Calculated properties

[r2SCAN+D3(BJ)] Ba2BiSbO2Te3 (Cm) (remark: doubtful: it includes the strain energy of another functional's geometry): ΔH_mix relative to Ba₂Bi₂O₂Te₃ (C2/m) and Ba₂Sb₂O₂Te₃ (C2/m) = -0.242 meV per atom